First-principles data

According to DFT-r2SCAN, a-SiBO$_{x}$ (Si:B = 67:33) (remark: a learned potential made the glass) has a static relative permittivity ε$_{r}$ of 3.59. At the r²SCAN with HSE06's shift level, amorphous germanium hafnium zirconium silicon oxide (Ge$_{0.44}$Hf$_{0.25}$Zr$_{0.2}$Si$_{0.11}$O$_{2}$) (remark: a learned potential made the glass) shows a calculated Tauc gap energy E$_{T}$ of 5.14 eV and an optical constant n at 633 nm of 1.872. According to r²SCAN+D3, a-Ga–As–Sb–S (11.5 at.% Ga, 24 at.% As, 22 at.% Sb and 42.5 at.% S) (remark: a learned potential made the glass) has an energy of formation per atom of -0.232 eV atom⁻¹. According to r²SCAN+rVV10, amorphous As40Te48Se12 (remark: a learned potential made the glass) has a mass per unit volume of 5.256 g cm⁻³, a tensile modulus of 19.8 GPa, an average atomic coordination of 2.48, an average bond distance of 2.618 Å and a ΔE$_{form}$ of 0.0923 eV atom⁻¹. According to DFT-r2SCAN, a-ZnSiWO$_{x}$ (Zn:Si:W = 74:14:12) (remark: a learned potential made the glass) has a static relative permittivity ε$_{r}$ of 13.0. According to DFT-r2SCAN, a-W–Co–B (51 at.% W, 9 at.% Co and 40 at.% B) (remark: a learned potential made the glass) has a mass per unit volume of 14.87 g cm⁻³, an average atomic coordination of 11.2, an average bond distance of 2.527 Å and a ΔE$_{form}$ of 0.0174 eV atom⁻¹. At the r²SCAN+rVV10 level, a-B$_{0.742}$N$_{0.258}$:H (38 at.% H, ρ = 1.966 g/cm³) (remark: a learned potential made the glass) shows a tensile modulus of 163 GPa. According to r²SCAN with HSE06's shift, a-Sn–As–Te (9 at.% Sn, 50 at.% As and 41 at.% Te) (remark: a learned potential made the glass) has an optical constant n at 1550 nm of 4.539. According to DFT-r2SCAN, a-BCaSiAlO$_{x}$ (B:Ca:Si:Al = 50:22:20:8) (remark: a learned potential made the glass) has a static relative permittivity ε$_{r}$ of 5.93. At the r²SCAN with HSE06's shift level, a-Sb–Te–Se (5 at.% Sb, 72 at.% Te and 23 at.% Se) (remark: a learned potential made the glass) shows an optical constant n at 1550 nm of 4.731. According to DFT-r2SCAN, a-Zr–W–N (55 at.% Zr, 22 at.% W and 23 at.% N) (remark: a learned potential made the glass) has a mass per unit volume of 8.959 g cm⁻³, an average atomic coordination of 11.0, an average bond distance of 2.915 Å and a ΔE$_{form}$ of -0.568 eV atom⁻¹. At the r²SCAN with HSE06's shift level, a-Ge–Te–Se (31 at.% Ge, 19 at.% Te and 50 at.% Se) (remark: a learned potential made the glass; this method failed a lab check: Tauc gap, between like materials) shows a calculated Tauc gap energy E$_{T}$ of 1.15 eV. At the DFT-r2SCAN level, Mg–Fe–Zr metallic glass (45 at.% Mg, 36 at.% Fe and 19 at.% Zr) (remark: a learned potential made the glass) shows a mass per unit volume of 4.313 g cm⁻³, an average atomic coordination of 12.2, an average bond distance of 2.962 Å and a ΔE$_{form}$ of 0.140 eV atom⁻¹. According to r²SCAN+rVV10, amorphous Si89Y6Al5 oxynitride with 79% N (remark: a learned potential made the glass) has a mass per unit volume of 3.134 g cm⁻³, a tensile modulus of 209 GPa, an average number of nearest neighbors per cation of 4.19, an average bond distance of 1.796 Å and a ΔE$_{form}$ of -1.48 eV atom⁻¹. According to r²SCAN with HSE06's shift, a-Ge–As–Te–Se (28 at.% Ge, 6 at.% As, 20 at.% Te and 46 at.% Se) (remark: a learned potential made the glass) has an optical constant n at 1550 nm of 2.953. At the r²SCAN with HSE06's shift level, a-As–Te–Se (13 at.% As, 31 at.% Te and 56 at.% Se) (remark: a learned potential made the glass) shows an optical constant n at 1550 nm of 3.565. According to r²SCAN+D3, amorphous Si13Ge7S80 (remark: a learned potential made the glass) has an energy of formation per atom of -0.275 eV atom⁻¹. At the DFT-r2SCAN level, a-Ag–Si–S (20 at.% Ag, 23 at.% Si and 57 at.% S) (remark: a learned potential made the glass) shows a static relative permittivity ε$_{r}$ of 9.27. At the DFT-r2SCAN level, a-Si-Al-O-N (cation ratio Si:Al = 70:30, N/(N+O) = 0.3) (remark: a learned potential made the glass) shows a static relative permittivity ε$_{r}$ of 6.36. At the DFT-r2SCAN level, Fe–Cu–B metallic glass (61 at.% Fe, 10 at.% Cu and 29 at.% B) (remark: a learned potential made the glass) shows a mass per unit volume of 7.295 g cm⁻³, an average atomic coordination of 11.9, an average bond distance of 2.410 Å and a ΔE$_{form}$ of 0.0289 eV atom⁻¹. According to r²SCAN+rVV10, a-SiKLiO$_{x}$ (Si:K:Li = 67:28:5) (remark: a learned potential made the glass) has a mass per unit volume of 2.298 g cm⁻³, a tensile modulus of 43.4 GPa, an average number of nearest neighbors per cation of 4.76, an average bond distance of 2.144 Å and a ΔE$_{form}$ of -2.83 eV atom⁻¹. At the r²SCAN with HSE06's shift level, a-Si-B-Al-O-N (cation ratio Si:B:Al = 57:31:12, N/(N+O) = 0.57) (remark: a learned potential made the glass) shows a calculated Tauc gap energy E$_{T}$ of 5.00 eV and an optical constant n at 633 nm of 1.784. According to r²SCAN+rVV10, a-Hf-Si-Al-O-N (cation ratio Hf:Si:Al = 56:35:9, N/(N+O) = 0.5) (remark: a learned potential made the glass) has a mass per unit volume of 7.199 g cm⁻³, a tensile modulus of 167 GPa, an average number of nearest neighbors per cation of 5.15, an average bond distance of 2.003 Å and a ΔE$_{form}$ of -2.39 eV atom⁻¹. According to r²SCAN+rVV10, amorphous Sb50Ge20Te30 (remark: a learned potential made the glass) has a mass per unit volume of 5.872 g cm⁻³, a tensile modulus of 28.2 GPa, an average atomic coordination of 2.99, an average bond distance of 2.794 Å and a ΔE$_{form}$ of 0.0914 eV atom⁻¹. According to r²SCAN with HSE06's shift, a-SiTeS (atomic ratio Si:Te:S = 10:50:40) (remark: a learned potential made the glass) has an optical constant n at 1550 nm of 3.759. According to r²SCAN with HSE06's shift, amorphous lanthanum zirconium oxide (Zr/(La+Zr) = 0.13) (remark: a learned potential made the glass) has a calculated Tauc gap energy E$_{T}$ of 5.01 eV and an optical constant n at 633 nm of 2.098. According to DFT-r2SCAN, CaZrY metallic glass (atomic ratio Ca:Zr:Y = 70:20:10) (remark: a learned potential made the glass) has a mass per unit volume of 2.394 g cm⁻³, an average atomic coordination of 12.3, an average bond distance of 3.762 Å and a ΔE$_{form}$ of 0.162 eV atom⁻¹. According to r²SCAN+rVV10, amorphous As38Te62 (remark: a learned potential made the glass) has a mass per unit volume of 5.448 g cm⁻³, a tensile modulus of 19.9 GPa, an average atomic coordination of 2.50, an average bond distance of 2.685 Å and a ΔE$_{form}$ of 0.121 eV atom⁻¹. According to r²SCAN+rVV10, a-Zr-La-O-N (cation ratio Zr:La = 90:10, N/(N+O) = 0.5) (remark: a learned potential made the glass) has a mass per unit volume of 5.671 g cm⁻³, a tensile modulus of 138 GPa, an average number of nearest neighbors per cation of 5.92, an average bond distance of 2.203 Å and a ΔE$_{form}$ of -2.63 eV atom⁻¹. At the r²SCAN+rVV10 level, a-InZnSnWO$_{x}$ (In:Zn:Sn:W = 46:26:23:5) (remark: a learned potential made the glass) shows a mass per unit volume of 6.591 g cm⁻³, a tensile modulus of 101 GPa, an average number of nearest neighbors per cation of 5.33, an average bond distance of 2.085 Å and a ΔE$_{form}$ of -1.77 eV atom⁻¹. At the r²SCAN with HSE06's shift level, amorphous Sb40P15As10Te35 (remark: a learned potential made the glass; this method failed a lab check: Tauc gap, between like materials) shows a calculated Tauc gap energy E$_{T}$ of 0.453 eV. At the r²SCAN+rVV10 level, a-TaBiO$_{x}$ (Ta:Bi = 61:39) (remark: a learned potential made the glass) shows a mass per unit volume of 8.224 g cm⁻³, a tensile modulus of 71.7 GPa, an average number of nearest neighbors per cation of 5.76, an average bond distance of 2.112 Å and a ΔE$_{form}$ of -2.52 eV atom⁻¹.